According to AM05, GaP (space group R-3m) (remark: doubtful: it includes the strain energy of another functional's geometry) has an enthalpy of formation of -0.3 eV atom⁻¹. In the lab, GaP (cubic, F-43m) shows a formation enthalpy of -102 kJ/mol.

According to PBE+D3, CGe8Si7 (space group #8) (remark: doubtful: it includes the strain energy of another functional's geometry) has an enthalpy of formation of 0.2 eV atom⁻¹.

At the LDA level, ordered AlTe0.5S0.5 (space group #69) (remark: doubtful: it includes the strain energy of another functional's geometry) shows an enthalpy of formation of -0.4 eV atom⁻¹.

According to PBE, LiInS2 (space group R3m) has an enthalpy of formation of -0.9 eV atom⁻¹.

According to PET-MAD-S 1.6 (machine-learned potential), SnGeS2 (space group P4/mmm) has an enthalpy of formation of -0.3 eV atom⁻¹.

According to PBE, Ba3Hf2O9Zr (space group #65) has an enthalpy of formation of -3.4 eV atom⁻¹.

According to PET-OMat-S (machine-learned potential), ordered CdS0.5Te0.5 (space group #8) has an enthalpy of formation of -0.5 eV atom⁻¹.

At the PBEsol level, Ba2CaO9Sn3 (space group #65) shows an enthalpy of formation of -2.3 eV atom⁻¹.

According to PBEsol+D3(BJ), brownmillerite Sr2In2O5 (space group Ima2) has an enthalpy of formation of -2.3 eV atom⁻¹.

According to SevenNet-l3i5+D3(BJ) (machine-learned potential), HfS2Se6Sn3 (space group #156) has an enthalpy of formation of -0.7 eV atom⁻¹.

According to PBE+D3(BJ), PtS4V (space group #10) has an enthalpy of formation of -0.6 eV atom⁻¹.

According to PET-OMAD-S (machine-learned potential), CNNb3 (space group #160) has an enthalpy of formation of -0.8 eV atom⁻¹.

According to revPBE, an atomically thin sheet of Cl2P2VZr (remark: doubtful: it includes the strain energy of another functional's geometry) has an enthalpy of formation of -0.7 eV atom⁻¹.

At the PBE level, O3ScY (space group #221) shows an enthalpy of formation of -3.1 eV atom⁻¹.

According to r2SCAN, SnGeSi14 (space group P-42m) has an enthalpy of formation of 0.0 eV atom⁻¹.

At the SevenNet-l3i5 (machine-learned potential) level, AlLuO8Ta2 (space group #3) shows an enthalpy of formation of -3.1 eV atom⁻¹.